At the r2SCAN level, a (100)-oriented surface of Y$_{3}$Ir$_{4}$Ge$_{13}$ (Pm$\bar{3}$n) shows a surface energy of 1.07 J/m2.

At the AFQMC on cohesion (with the RPA's size correction) level, Ca$_{2}$BeN$_{2}$ (I4/mmm) shows an auxiliary-field QMC cohesive energy E$_{coh}$ of 4.436 eV per atom and a relative correlation contribution to the cohesive energy of 40 %.

According to PBEsol, AgTi3Se6 (R-3) has a shear modulus μ of 28 GPa and a Young's modulus of elasticity of 70 GPa.

According to r2SCAN, CuZn$_{2}$InSe$_{4}$ (I$\bar{4}$2m) has a shear modulus μ of 27 GPa and a Young's modulus of elasticity of 70 GPa.

According to r2SCAN, Nb$_{3}$H$_{2}$ (C2/m) has a density ρ of 7.81 g/cm^3, an energy relative to competing phases of 12 meV/atom, a crystal binding energy relative to isolated atoms of 5.02 eV per atom and a density of states at the Fermi level of 0.40 per eV per atom.

At the r2SCAN+D4 level, C$_{3}$O$_{6}$N$_{8}$ (P2$_{1}$2$_{1}$2) shows a lattice energy of 111.9 kJ mol⁻¹.

According to r2SCAN, ZrTaC$_{2}$ (R$\bar{3}$m) has a density ρ of 10.26 g/cm^3, an energy relative to competing phases of -18 meV/atom, a crystal binding energy relative to isolated atoms of 8.12 eV per atom and a density of states at the Fermi level of 0.27 per eV per atom.

According to r2SCAN, a (11$\bar{2}$0)-oriented surface of MnCo$_{5}$ (P$\bar{6}$2m) has a surface energy of 2.03 J/m2.